a-InGaZnO4 at a low density of 5.53 g/cm³, O atom (bonded to 3 In; 3.17 Å from the defect) at an O vacancy holding one H (charge -1; as H on metal; the missing O was bonded to 2 In and 1 Zn; nearest metals Zn at 1.7 Å, In at 1.7 Å, In at 2.3 Å, Zn at 3.2 Å and In at 3.3 Å)
functional: HSE06 on r²SCAN geometries
remark: such values missed their lab check; a learned potential made the glass; metals trap two of the electrons, and in HSE06 such forms are almost never as stable as charge +1
¹⁷O C_Q: 4.04 MHz